crystal	space group	theory	result
(NH4)2Mg3(HPO4)4·8H2O	P-1	r2SCAN+rVV10	mean Bader charge (N) -1.21 e; mean Bader charge (H) 0.60 e; mean Bader charge (Mg) 1.78 e; mean Bader charge (P) 3.87 e; mean Bader charge (O) -1.47 e
MgRuSbO6	P4_2nm, No. 102	DFT-r2SCAN	mean Bader charge (Mg) 1.77 e; mean Bader charge (Ru) 2.22 e; mean Bader charge (Sb) 3.09 e; mean Bader charge (O) -1.18 e
ZnSn3(P2O7)2	P2_1/c, No. 14	DFT-r2SCAN	mean Bader charge (Zn) 1.45 e; mean Bader charge (Sn) 1.52 e; mean Bader charge (P) 3.88 e; mean Bader charge (O) -1.54 e
Sr-Ag-Sn compound SrAg2Sn2	C2/m, No. 12	DFT-r2SCAN	mean Bader charge (Sr) 1.42 e; mean Bader charge (Ag) -0.40 e; mean Bader charge (Sn) -0.31 e
Ag5Sc2Cl12	C2/m	r2SCAN+rVV10	mean Bader charge (Ag) 0.68 e; mean Bader charge (Sc) 2.01 e; mean Bader charge (Cl) -0.62 e
yttrium nickel zinc arsenide Y2Ni4ZnAs3	P-4m2, No. 115	DFT-r2SCAN	mean Bader charge (Y) 1.75 e; mean Bader charge (Ni) -0.30 e; mean Bader charge (Zn) 0.05 e; mean Bader charge (As) -0.78 e
Rb3OI	P63/mmc	r2SCAN+rVV10	mean Bader charge (Rb) 0.77 e; mean Bader charge (O) -1.50 e; mean Bader charge (I) -0.82 e
strontium palladium silver arsenide SrPdAgAs2	P4/nmm, No. 129	DFT-r2SCAN	mean Bader charge (Sr) 1.45 e; mean Bader charge (Pd) -0.43 e; mean Bader charge (Ag) -0.03 e; mean Bader charge (As) -0.50 e
zirconium selenide Zr3Se4	Cmmm, No. 65	DFT-r2SCAN	mean Bader charge (Zr) 1.73 e; mean Bader charge (Se) -1.30 e
scandium palladium silicide Sc5Pd4Si6	Immm, No. 71	DFT-r2SCAN	mean Bader charge (Sc) 1.58 e; mean Bader charge (Pd) -1.04 e; mean Bader charge (Si) -0.62 e
strontium silver telluride SrAg2Te2	C2/c, No. 15	r2SCAN+rVV10	mean Bader charge (Ag) 0.14 e; mean Bader charge (Sr) 1.48 e; mean Bader charge (Te) -0.89 e
calcium copper oxide CaCu7O12	Im-3, No. 204	DFT-r2SCAN	mean Bader charge (Ca) 1.62 e; mean Bader charge (Cu) 1.41 e; mean Bader charge (O) -0.96 e